{"compound": "Si(100)-(2×1):H with one H on each dimer atom", "system": "etch step (*Si)2(*SiH)Si(OH) + H2O(g) + H2O(g) → (*Si)(*SiH)Si(OH)2 + *SiH + H2O(g) (H2O breaking the Si-Si back bond, with a second H2O as the proton's relay), simulation cell with a 1.18 nm² cross-section parallel to the surface", "method": "transition-state theory on ωB97M-V//r2SCAN+rVV10 with a CCSD(T) cluster correction", "remark": "r2SCAN+rVV10 missed its lab check on barriers", "log10 of the rate constant of crossing the barrier in s⁻¹ (from the adsorbed state, 25 °C)": -20.7, "log10 of the rate constant of crossing the barrier in s⁻¹ (from the adsorbed state, 250 °C)": -7.4, "log10 of the rate constant of crossing the barrier in s⁻¹ (from the adsorbed state, 600 °C)": -0.3}